{"formula": "a-InGaZnO₄ (low density, 5.53 g/cc)", "case": "O atom (neighbours Ga at 1.81 Å (which has 4 O), In at 2.11 Å (6 O), In at 2.34 Å (5 O); 3.36 Å from the defect) at an O vacancy (charge +2; the missing O was bonded to 1 Ga and 2 Zn; nearest metals Zn at 2.3 Å, Ga at 2.3 Å, Ga at 3.0 Å, Zn at 3.2 Å and Ga at 3.8 Å)", "xc": "r2SCAN meta-GGA", "remark": "such values missed their lab check; a learned potential made the glass; includes a lasting rearrangement of the glass", "C_Q (e²qQ/h) of ¹⁷O [MHz]": 4.89, "electric field gradient asymmetry parameter": 0.68}